{"formula": "otherwise H-covered 4H-SiC(0001) with bilayer steps", "case": "reaction C2H4(g) → C2H4* (addition to dangling bonds; one C atom bonds to each site) at two neighbouring atoms of a step's edge (bare C and bare C), 2.62 nm² cell", "xc": "transition-state theory on rev-vdW-DF2//r2SCAN+rVV10", "remark": "r2SCAN+rVV10 missed its lab check on barriers; a spin crossing wasn't calculated; a structure isn't fully relaxed; its electronic state is in doubt", "log10 r (r in s⁻¹ per free site), from the gas phase at 1 Torr and 1100 °C": 2.0, "log10 r (r in s⁻¹ per free site), from the gas phase at 1 Torr and 1350 °C": 2.2, "log10 r (r in s⁻¹ per free site), from the gas phase at 1 Torr and 1600 °C": 2.3}
{"formula": "WF6(ads) on surface-fluorinated monoclinic-phase HfO2(-111) with 18.3 F per 100 Å²", "case": "not dissociated, surface concentration 0.76E14 cm-2", "xc": "HSE06-D3//r2SCAN+rVV10", "remark": "not checked against measurements; the surface is metastable, as it has a lower form; a bond of the surface opens", "adsorption energy E_ads (negative = exothermic) [eV]": -0.55}
{"formula": "low-density non-crystalline InGaZnO4 (mass density 5.24 g/cm³)", "case": "O atom (bonded to 1 In and 2 Ga; 3.94 Å from the defect) at an O vacancy (charge 0; the missing O was bonded to 1 In, 1 Ga and 1 Zn; nearest metals Ga at 1.5 Å, In at 1.9 Å, Zn at 3.0 Å, Zn at 3.4 Å and Zn at 3.7 Å)", "xc": "HSE06 on r2SCAN geometries", "remark": "such values missed their lab check; a learned potential made the glass", "¹⁷O quadrupole coupling constant (C_Q) [MHz]": 4.22}
{"formula": "amorphous In-Ga-Zn oxide (In:Ga:Zn = 1:3:6)", "case": "H atom (neighbours Zn at 1.79 Å (which has 5 O); nearest O at 2.39 and 2.60 Å) with the most spin in its sphere at interstitial H (charge 0; as H on metal; nearest metals Zn at 1.8 Å, Ga at 2.8 Å, Zn at 2.9 Å, Zn at 3.0 Å and Zn at 3.2 Å)", "xc": "LAK on r2SCAN geometries", "remark": "a learned potential made the glass; the structure isn't a minimum in HSE06; this form is never the stable one in HSE06", "Ns↑ − Ns↓ in the atom's PAW sphere [electrons]": 0.300}
{"formula": "gaseous HfCl3(CO)", "case": "name: carbonyltrichlorohafnium", "xc": "ωB97M-V//ωB97X-D3(BJ)", "remark": "not checked against measurements", "adiabatic electron affinity (AEA) [eV]": 2.15}
{"formula": "O vacancy with added H and F near the a-SiO2/a-InGaZnO4 interface (model 2)", "case": "z = 5.7 Å into amorphous SiO2, with z = 0 at interface 1", "xc": "HSE06", "remark": "one site in one model", "net magnetic moment (spin only) in charge state 0 [μB]": 0.00}
{"formula": "the sublimation Al2(C6H9F3NO)2(Me)4(s) → Al2(C6H9F3NO)2(Me)4(g) (C6H9F3NO has SMILES CC(C)(C)N=C([O-])C(F)(F)F)", "case": "molecular crystal, space group P21/c, 2 formula units per primitive cell, an ordered model of a disordered crystal", "xc": "rev-vdW-DF2", "remark": "this method missed its lab check on differences between like compounds; this functional's sublimation energies depend on the pseudopotentials", "magnitude of the static lattice energy (vibrations neglected) [kJ/mol]": 127.7, "approximate solid-to-gas enthalpy change at 298 K (static energy change − 2RT) [kJ/mol]": 122.7, "intermolecular cohesive energy (molecules fixed in their crystal conformation) [kJ/mol]": 135.5, "molecular relaxation energy (gas-phase minimum minus isolated molecule at its crystal geometry) [kJ/mol]": -7.8}
{"formula": "amorphous gallium zinc oxide with an atomic Ga:Zn ratio of 1:5", "case": "Ga atom (with a share of the trapped electrons; neighbours O at 1.90, 1.93 and 1.97 Å; nearest metal Zn at 2.41 Å; 2.93 Å from the defect) at an O vacancy holding one H (charge -1; as H on metal; the missing O was bonded to 1 Ga and 2 Zn; nearest metals Zn at 1.8 Å, Zn at 2.1 Å, Zn at 2.7 Å, Zn at 2.7 Å and Ga at 2.9 Å)", "xc": "LAK on r2SCAN geometries", "remark": "such values missed their lab check; a learned potential made the glass; metals trap two of the electrons, and in HSE06 such forms are almost never as stable as charge +1", "⁷¹Ga quadrupolar coupling constant C_Q [MHz]": 36.4, "quadrupole asymmetry parameter η": 0.53}
{"formula": "Si(001)–Si4O5N2 interface", "case": "Si dangling bond (backed by two N and one O) with B in place of the Si (charge 0; 1.6 Å into the amorphous Si4O5N2 from the interface; nearest its centre are B at 0.0 Å, O at 1.4 Å and N at 1.5 Å) in a stack", "xc": "PBEsol on HSE06 geometries", "remark": "atoms' shifts narrowly missed their lab check; one small model of the interface", "defect-induced initial-state O 1s binding-energy shift for one atom 3.6 Å from the defect center (lower-valued of 2 site types at that distance) [eV]": -0.08, "change in O 1s binding energy on introducing the defect (initial-state model, single atom, higher in value of 2 kinds of site 3.6 Å from the defect centre) [eV]": 0.01, "defect-induced O 1s core-level binding-energy shift without final-state effects, for an individual atom 3.8 Å from the defect centre [eV]": -0.04}
{"formula": "Nb", "sg": "Im-3m", "case": "averaged over orientations, single crystal with fully diffuse surfaces", "xc": "r2SCAN + a Boltzmann size-effect model", "remark": "not checked against measurements; the phonons aren't converged", "ρ(295 K) of a square wire, w = h = 5 nm [μΩ cm]": 27.3, "ρ(295 K) of a square wire, w = h = 10 nm [μΩ cm]": 23.3, "ρ(295 K) of a square wire, w = h = 20 nm [μΩ cm]": 21.4, "ρ(295 K) of a square wire, w = h = 50 nm [μΩ cm]": 20.3}
{"formula": "gas-phase reaction GaBr3(C2H4)⁻ → GaBr3⁻ + C2H4", "xc": "ωB97M-V//ωB97X-D3(BJ)", "remark": "not checked against measurements", "dissociation energy D_0 [eV]": 0.45}
{"formula": "bare Ru(0001) slab", "case": "reaction HfCl4 → HfCl3* + Cl* at a full inhibitor layer of butanethiol (bound by BuSH → C4H9S* + ½ H2; 5.7 per nm²), simulation cell cross-section 1.57 nm²", "xc": "r2SCAN+rVV10", "remark": "the inhibitors move aside, over an unknown barrier", "q_Bader of the reacting Hf atom at the transition state [e]": 2.09, "q_Bader of the reacting Cl atom at the transition state [e]": -0.59}
{"formula": "cleavage of the Si–O bond by HF in water for the Si(OSiH3)(OH)F-OSiH3 cluster model of SiO2", "case": "3 added explicit waters, c(etchant) = 1 mol/L, associative path instead of the lowest path located", "xc": "ωB97M-V/C-PCM//B3LYP-D4", "remark": "this method missed its lab check", "ΔG‡ at 25 °C (maximum rise in G from the reactants or any prior minimum) [kJ/mol]": 51.8}
{"formula": "vacant O site in amorphous In–Ga–Zn oxide (In:Ga:Zn = 1:2:1)", "xc": "HSE06 (relaxed in HSE06)", "remark": "a learned potential made the glass; not checked against measurements; the RPA puts such levels lower in energy", "transition energy E(+2/0), standard deviation over sites [eV]": 0.36, "standard deviation over sites of the transition level ε(+2/0), including any exothermic hop at each charge [eV]": 0.36, "standard deviation over sites of the +2/0 transition level, both charges at one site [eV]": 0.33}
{"formula": "diamond cubic Si", "sg": "Fd-3m, cubic", "case": "In-Si pair (In_{Si}–Si_{i}), charge 0, spin 1/2, about Cs symmetry, nucleus: Si with 4 Si at 2.35 to 2.40 Å, 2.73 Å from the atom with the most spin", "xc": "r2SCAN on HSE06 geometries", "remark": "probably depends on the cell's size; rough, as it's sensitive to the k-mesh; the isotropic part lacks core polarization", "A_iso(²⁹Si) [MHz]": -3.56, "²⁹Si dipolar hyperfine coupling T (A∥ = a_iso + 2T) [MHz]": 0.72}
{"formula": "substitution of Cl⁻ for H2O in [AuCl2(H2O)2]⁺ to form [AuCl3(H2O)] in aqueous solution", "xc": "ωB97M-V/SMD//B3LYP-D4 with 12 explicit outer waters plus a DLPNO-CCSD(T) correction found without them", "remark": "the same calculation in ωB97M-V/SMD missed its lab check; the method's mean absolute error on like measurements is 2.3 log units", "log K for binding at 25 °C": 4.8}
{"formula": "the gas-phase reaction GeH2(NCMe) → GeH2 + MeCN", "case": "NCMe: acetonitrile", "xc": "a collision-limit estimate on CCSD(T)//PBE0-D3(BJ)", "remark": "not checked against measurements", "log10 of the upper-bound first-order rate constant (s⁻¹) in the high-pressure limit at 200 °C": 9.3, "log10 of the upper-bound first-order rate constant (s⁻¹) in the high-pressure limit at 300 °C": 10.5, "log10 of the upper-bound first-order rate constant (s⁻¹) in the high-pressure limit at 400 °C": 11.3}
{"formula": "an isolated pair of neutral Co and In atoms", "case": "lowest electronic state found, spin-unrestricted", "xc": "scalar-relativistic r2SCAN", "remark": "spin-contaminated, so the true ground state's may differ", "excess of α over β electrons at an interatomic distance of 0.3 Å": 0.00, "excess of α over β electrons at an interatomic distance of 0.45 Å": 2, "excess of α over β electrons at an interatomic distance of 1.4 Å": 0.00, "excess of α over β electrons at an interatomic distance of 1.8 Å": 2}
{"formula": "gaseous MoO2(Me-amd)2", "case": "name: bis(N,N'-dimethylacetamidinato)dioxomolybdenum", "xc": "ωB97X-D3(BJ)", "Mo–O interatomic distance (central atom to ligand) [Å]": 1.682, "shortest Mo–N bond length (central atom to ligand) [Å]": 2.066, "maximum centre-to-ligand Mo–N distance [Å]": 2.313, "smallest N–Mo–N valence angle [degrees]": 59, "θ_max(N–Mo–N) [degrees]": 141, "smallest nitrogen–molybdenum–oxygen angle [degrees]": 92}
{"formula": "amorphous indium gallium oxide with an atomic In:Ga ratio of 2:1", "case": "O atom (bonded to 4 In at 2.07 to 2.34 Å), defect-free, melt-quenched sample 2", "xc": "HSE06 on r2SCAN geometries", "remark": "such values missed their lab check; a learned potential made the glass", "¹⁷O quadrupole coupling constant (C_Q) [MHz]": 2.62}
{"formula": "carbon-doped oxide (SiCOH) with one CH3 for every three Si (amorphous Si30C10O55H30 model)", "case": "one Cl2 molecule, static structure, most stable location in one simulation box, center-to-nearest-atom distance in undisturbed glass: 2.51 Å, shortest contact: Cl···H 2.92 Å", "xc": "r2SCAN+rVV10", "remark": "the glass is a bond-switching model", "molecular Bader charge [e]": 0.00, "separation of the bonded atoms in the molecule [Å]": 1.984, "maximum displacement d_max of any glass atom [Å]": 1.81, "distortion energy of the glass matrix [eV]": 0.02}
{"formula": "a-Si3N4 surface bearing 4.3 NH2 groups and 4.3 NH groups per nm²", "case": "reaction [C4H10N]H* + Ru(EtCp)2 → [C4H10N]Ru(EtCp)* + EtCpH (Ru(EtCp)2 = bis(ethylcyclopentadienyl)ruthenium) at a full inhibitor layer of butylamine (bound by BuNH2 → C4H11N*; 1.7 per nm²), less one molecule per cell,, 1.16 nm² supercell, gas pressure 10 Pa", "xc": "transition-state theory on optB88-vdW//r2SCAN+rVV10", "remark": "not checked against measurements; from a constrained structure, not a true saddle; its edge-sharing tetrahedra may be unusually reactive; one patch of a glass that a learned potential made; the slab has a lower form; with estimated vibrations", "log10 of the surface reaction rate constant relative to the adsorbed state, k in s⁻¹, T = 250 °C": -32.8}
{"formula": "Si-terminated TaSi2(10-12) with an adlayer of Ta atoms", "case": "cell cross-section 1.53 nm^2", "xc": "rev-vdW-DF2", "remark": "the surface itself rearranges; lies above a mixture of thinner and denser layers in rev-vdW-DF2", "surface work function at 3.9 adsorbates/nm² [eV]": 4.17, "layer-averaged Bader charge of the adsorbates at a surface density of 3.9 nm⁻² [e]": 0.61}
{"formula": "dissociative electron capture by Cr(PF3)3 in the gas phase giving Cr(PF3)2 + PF3⁻", "xc": "ωB97M-V//ωB97X-D3(BJ)", "remark": "not checked against measurements; a ground state's spin is unsure", "thermochemical threshold at 0 K [eV]": 1.31}